Computed values

| crystal | case | functional | remark | result |
|---|---|---|---|---|
| the Si adatom on Si/W-terminated C11b WSi2(110) | ideal cut | r2SCAN + transition-state theory with r2SCAN vibrations | this method missed its lab check on pure metals' adatoms; this ideal face wouldn't be stable in equilibrium | log10 of the defect's own diffusion coefficient in cm²/s at 300 °C (across [-110]) -7.9 |
| silicon vacancy at the molybdenum/silicon-terminated (110) face of MoSi2 in the C11b structure | bulk-terminated surface | r2SCAN + transition-state theory with r2SCAN vibrations | this method missed its lab check on pure metals' adatoms; this ideal face wouldn't be stable in equilibrium | log10 of the defect's own diffusion coefficient in cm²/s at 300 °C (along [-110]) -8.2 |